## θ-tantalum(III) nitride(11-20), 5.8 Å slab
GGA-PBE results
work function: 4.43 eV
experiment: TaN (phase not stated): work function 4.3 eV (film, approximate, gate metal)